Simulation summary

C17H12BrFN2O2 (space group P-1)
functional: HSE
computed smallest direct band-gap energy E_g,dir: 3.08 eV
computed SOC-corrected band gap: 2.83 eV

Rb3Cr(O2)4 (space group I-42m)
functional: HSE
computed smallest direct band-gap energy E_g,dir: 3.95 eV